DFT results

Within r2SCAN+U, Na3Fe3(PO4)4 [C2/c] is found to have a mean atoms-in-molecules (AIM) charge on Na of 0.91 e, a mean atoms-in-molecules (AIM) charge on Fe of 2.02 e, a mean atoms-in-molecules (AIM) charge on P of 3.87 e and a mean atoms-in-molecules (AIM) charge on O of -1.52 e. CaCrNiP₂ [I4̄m2, no. 119] was studied in r2SCAN, where its C11 equals 184 GPa, its C12 equals 57.5 GPa, its C13 equals 47.2 GPa, its C33 equals 78.4 GPa, its C44 equals 20.7 GPa and its C66 equals 74.9 GPa. KPb₄S₅ [C2/m, no. 12] was studied in r2SCAN+rVV10, where its N(EF) including spin-orbit coupling equals 0.47 per eV per atom. Within r2SCAN, Ce₂BiH₃ [C2/m, no. 12] is found to have a closest H–H contact distance of 2.22 Å, a NN Ce–H separation of 2.29 Å and a NN Ce–Bi separation of 3.29 Å. The 99Ru Mössbauer effect in Y₅Ru₄Rh [P4/mmm, no. 123] was studied in r2SCAN, where its average isomer shift relative to Ru metal equals -0.20 mm/s. Within r2SCAN+rVV10, C₁₆H₁₇NO₅ [P1̄, no. 2] is found to have a splitting of the top two valence bands of 0.01 eV. MgIn₂Bi₂ [Cm, no. 8] was studied in r2SCAN+rVV10, where its computed Eg (with SOC) equals 0.00 eV. Ca2Pd8As [Amm2] was studied in r2SCAN, where its bulk modulus equals 116 GPa. The 119Sn Mössbauer spectrum of BaInSn [P63/mmc] was studied in r2SCAN, where its isomeric shift of Sn referred to CaSnO₃ or SnO₂ equals 2.04 mm/s, its Sn Mössbauer ΔEQ equals 0.76 mm/s, its tin electric field gradient (Vzz) equals -9.15 ×10²¹ V/m² and its EFG asymmetry (Sn) equals 0.00. TlPbYBr₆ [P3̄1c, no. 163] was studied in r2SCAN+rVV10, where its electron effective mass equals 2.10 m_e. Within r2SCAN, ScTi₂Fe₉ [R3̄m, no. 166] is found to have a Sc 3d projected DOS at the Fermi level (states/eV per Sc atom) of 0.22, a Ti 3d projected DOS at the Fermi level (states/eV per Ti atom) of 0.40 and a Fe 3d projected DOS at the Fermi level (states/eV per Fe atom) of 0.30. Within r2SCAN, Hf₃Zr₄TiN₈ [R3̄m, no. 166] is found to have a V/N of 11.6 Å^3/atom.